H-terminated Si0.5Ge0.5(100)-(2×1) with one H per dimer atom, etch step (*Ge)(*Si)SiF2 + HF(g) → (*Ge)SiF3 + *SiH (HF breaking the Si-Si back bond; once the site has reacted with 1 HF), at the Si that starts bonded to F at 1.60, F at 1.61, Si at 2.35 and Ge at 2.39 Å, whose 2.35 Å bond breaks, 1.22 nm² cell
functional: transition-state theory on HSE06-D3(BJ)//r²SCAN+rVV10
remark: r2SCAN+rVV10 missed its lab check on barriers; one random arrangement of the alloy
base-10 logarithm of the reaction rate in s⁻¹ per unoccupied site, starting from the gaseous reactant at 1 Torr and 25 °C: -19.7
base-10 logarithm of the reaction rate in s⁻¹ per unoccupied site, starting from the gaseous reactant at 1 Torr and 250 °C: -10.0
base-10 logarithm of the reaction rate in s⁻¹ per unoccupied site, starting from the gaseous reactant at 1 Torr and 600 °C: -4.7
log10 of the forward rate constant (s⁻¹) at 25 °C, starting from the adsorbed reactant: -13.9
log10 of the forward rate constant (s⁻¹) at 250 °C, starting from the adsorbed reactant: -2.7

H-terminated Si(001)-(2×1) with rebonded SB steps, reaction SiCl2(g) + H* → SiHCl2* (insertion in a surface bond) at a surface Si atom that is rebonded to a step, 4.73 nm² surface cell
functional: transition-state theory on ωB97M-V//r²SCAN+rVV10 with a CCSD(T) cluster correction
remark: not checked against measurements
log₁₀ of the rate of crossing the barrier from the gas, per free site, in s⁻¹, at p = 1 Torr and T = 400 °C: -0.8
log₁₀ of the rate of crossing the barrier from the gas, per free site, in s⁻¹, at p = 1 Torr and T = 600 °C: -0.2
log₁₀ of the rate of crossing the barrier from the gas, per free site, in s⁻¹, at p = 1 Torr and T = 800 °C: 0.2
log₁₀ of the rate of crossing the barrier from the gas, per free site, in s⁻¹, at p = 1 Torr and T = 1000 °C: 0.5
base-10 logarithm of the rate constant (s⁻¹) at 400 °C, with the adsorbed state as the initial state: 6.2
base-10 logarithm of the rate constant (s⁻¹) at 600 °C, with the adsorbed state as the initial state: 7.5

α-cristobalite SiO2(101) with single silanols (one OH per surface Si) at 4.9 per nm², reaction Hf-O-H* + ZnEt2 → Hf-O-ZnEt* + C2H6 (next cycle's ligand exchange; following O-H* + HfCl4 → O-HfCl3* + HCl and then O-HfCl3* + H2O → O-HfCl2(OH)* + HCl and then O-HfCl2(OH)* + H2O → O-HfCl(OH)2* + HCl and then O-HfCl(OH)2* + H2O → O-Hf(OH)3* + HCl; the grafted Hf is bonded to one O and one OH of the surface), 1.63 nm² surface cell
functional: transition-state theory on ωB97M-V//r²SCAN+rVV10
remark: r2SCAN+rVV10 missed its lab check on barriers
log₁₀ of the rate of crossing the barrier from the gas, per free site, in s⁻¹, at p = 1 Torr and T = 100 °C: -2.4
log₁₀ of the rate of crossing the barrier from the gas, per free site, in s⁻¹, at p = 1 Torr and T = 200 °C: -1.7
log₁₀ of the rate of crossing the barrier from the gas, per free site, in s⁻¹, at p = 1 Torr and T = 300 °C: -1.3
log₁₀ of the rate of crossing the barrier from the gas, per free site, in s⁻¹, at p = 1 Torr and T = 400 °C: -1.0
base-10 logarithm of the rate constant (s⁻¹) at 100 °C, with the adsorbed state as the initial state: 0.6
base-10 logarithm of the rate constant (s⁻¹) at 200 °C, with the adsorbed state as the initial state: 3.2

Si(001)-(2×1) with spectator H adatoms and a single C atom in the closest equivalent top-layer site without a direct bond to the reaction site, reaction Si2H6(g) → SiH3* + SiH3* (dissociative adsorption) at the two atoms of one dimer (bare Si and bare Si), 2.36 nm² surface cell
functional: transition-state theory on r²SCAN+rVV10
remark: this method missed its lab check on barriers
log₁₀ of the rate of crossing the barrier from the gas, per free site, in s⁻¹, at p = 1 Torr and T = 400 °C: 0.9
log₁₀ of the rate of crossing the barrier from the gas, per free site, in s⁻¹, at p = 1 Torr and T = 600 °C: 1.1
log₁₀ of the rate of crossing the barrier from the gas, per free site, in s⁻¹, at p = 1 Torr and T = 800 °C: 1.3
log₁₀ of the rate of crossing the barrier from the gas, per free site, in s⁻¹, at p = 1 Torr and T = 1000 °C: 1.4
base-10 logarithm of the rate constant (s⁻¹) at 400 °C, with the adsorbed state as the initial state: 9.0
base-10 logarithm of the rate constant (s⁻¹) at 600 °C, with the adsorbed state as the initial state: 9.8

p(2×2) asymmetric-dimer reconstruction of bare Ge(100), etch step CHF3(g) → CHF2 (on 1 Ge) + F (on 1 Ge) (CHF3 breaking its C-F bond), 1.28 nm² surface cell
functional: transition-state theory on HSE06-D3(BJ)//r²SCAN+rVV10
remark: not checked against measurements
log10 of the rate per vacant site in s⁻¹ for barrier crossing from the gas phase, 1 Torr and 25 °C: -16.2
log10 of the rate per vacant site in s⁻¹ for barrier crossing from the gas phase, 1 Torr and 250 °C: -8.5
log10 of the rate per vacant site in s⁻¹ for barrier crossing from the gas phase, 1 Torr and 600 °C: -4.1
base-10 logarithm of the forward rate constant in s⁻¹ at 25 °C, with the adsorbed state as the initial state: -9.1
base-10 logarithm of the forward rate constant in s⁻¹ at 250 °C, with the adsorbed state as the initial state: -0.1

hydroxylated β-Ga2O3(010) with a terminal-OH coverage of 5.8 per nm² and a bridging-OH coverage of 5.8 per nm², reaction O-GaMe2* + O → O-GaMe(CH2)* + OH (hydrogen abstraction by a radical; following O-H* + GaMe3 → O-GaMe2* + CH4; the grafted Ga is bonded to one O and one OH of the surface), 1.37 nm² surface cell
functional: transition-state theory on HSE06-D3(BJ)//r²SCAN+rVV10
remark: not checked against measurements; a spin crossing wasn't calculated
log₁₀ of the rate of crossing the barrier from the gas, per free site, in s⁻¹, at p = 1 Torr and T = 300 °C: 5.0
log₁₀ of the rate of crossing the barrier from the gas, per free site, in s⁻¹, at p = 1 Torr and T = 400 °C: 4.9
base-10 logarithm of the rate constant (s⁻¹) at 100 °C, with the adsorbed state as the initial state: 10.3
base-10 logarithm of the rate constant (s⁻¹) at 200 °C, with the adsorbed state as the initial state: 10.7
base-10 logarithm of the rate constant (s⁻¹) at 300 °C, with the adsorbed state as the initial state: 11.0
base-10 logarithm of the rate constant (s⁻¹) at 400 °C, with the adsorbed state as the initial state: 11.2